First-principles data

[the study of adsorption in HSE06+D4 (starting from r2SCAN+rVV10's structures)] chalcopyrite zinc silicon arsenide(110) slab (I-42d): ΔE_ads of O (HSE06-D4) = 0.23 eV, ΔE_ads of S (HSE06-D4) = -0.31 eV, HSE06-D4 adsorption energy of O relative to that of S = 0.54 eV
[r2SCAN] Mg2Cd3TeS4(100) slab (I-4m2): surface formation energy = 0.5 J m⁻²
[r2SCAN] CuSc8Al7F48 (P-1), (011) surface (remark: may be polar): surface formation energy = 0.8 J m⁻²
[r2SCAN] In2Ge2O7 (Fd-3m): ΔE_f = -1.8 eV per atom